r2SCAN run on Y2Fe3Co (R-3m) finished: DOS at the Fermi level = 0.29 per eV per atom
r2SCAN run on tetragonal GaRhV2 (No. 139) finished: reflectance at a wavelength of 450 nm = 59 %, reflectance at a wavelength of 550 nm = 59 %, reflectance at a wavelength of 633 nm = 61 %, reflectance at a wavelength of 650 nm = 60 %
r²SCAN+rVV10 run on monoclinic In2ZnSe2S2 (No. 5) finished: electron effective mass m* = 0.19 m₀
r2SCAN run on monoclinic Pu2CeLiS4 (No. 10) finished: electric field gradient (EFG) Vzz at lithium nuclei = 0.02 ×10²¹ V/m²